First-principles data

rVV10 run on Au2Cl3F (space group C2, no. 5) (remark: doubtful: the cell and its end members may not have kept one structure) finished: mixing energy relative to AuF2 and AuCl2 in the Cmce structure = -20.75 meV per atom